Simulation summary

[transition-state theory on r2SCAN+rVV10 (no better than guessing on published processes)] bare TiN(100) versus amorphous SiO2 with 4.1 OH per nm², initial uptake of bis(tert-butylimido)bis(dimethylamido)molybdenum after the inhibitor bis(dimethylamino)dimethylsilane (100 Pa; a full layer wherever it stays), precursor at 10 Pa (remark: this method missed its lab check on sticking probabilities; first steps on ideal surfaces, not a film's selectivity; one patch of a glass that a learned potential made; the limits are for a further step that takes 1 s or no time; the slab has a lower form; this approach missed its lab check on selectivity; uptake on SiO2 is rough; uptake on TiN(100) may be too low): lower limit of log10 of the uptake rate on TiN(100) over that on SiO2 (150 °C) = -7.4, lower limit of log10 of the uptake rate on TiN(100) over that on SiO2 (250 °C) = -8.1, upper limit of log10 of the uptake rate on TiN(100) over that on SiO2 (150 °C) = -4.9, upper limit of log10 of the uptake rate on TiN(100) over that on SiO2 (250 °C) = -3.8